Computed values

VRu3Ge2 [P4/mmm] was studied in PBEsol, where its formation energy equals -0.30 eV/atom.
a Ca2MnN3(001) slab [P-1] (5.8 Å thick layer) was studied in PBEsol+SOC, where its magnetic moment equals 0.17 μB/atom.